atomic S on ferromagnetic Ni(100) facets, 1.8 S atoms/nm², most stable site by rev-vdW-DF2 → ν_min(S) (lowest of 3 modes, fixed host) 239 cm^-1, middle of the three vibrational frequencies of S (host atoms fixed) 247 cm^-1, highest of three vibrational eigenfrequencies with only the S atom free to move 283 cm^-1
clean (110) facet of NiAl, ordered monolayer of the phosphonic acid C11H25O4P (R-PO(OH)2 → RPO3H* + ½ H2, R = 11-hydroxyundecyl) by optB88-vdW on rev-vdW-DF2 geometries (remark: not checked against measurements; a small difference, which magnifies errors) → incremental reaction energy per added molecule (3.46 → 4.33 nm⁻², negative if exothermic) -4.6 eV
sapphire (alumina), Zr_{Al}-Ca_{Al}, charge -1, spin 1/2, about C3 symmetry, nucleus: Zr with 6 O at 2.07 to 2.14 Å, part of the defect and with the most spin by DD-PBE0 on HSE06 geometries → spin density integrated over the atom's Voronoi cell 0.679 electrons
HfSiO4 (space group I41/amd), Ti on Hf's site next to interstitial H, in its lowest form at each charge by r²SCAN (remark: the pair may not be bound; not checked against measurements) → relaxation volume for q = -2, E_F at the VBM 2.9 Å^3, relaxation volume at charge -2, Fermi level at the bottom of the conduction band -5.1 Å^3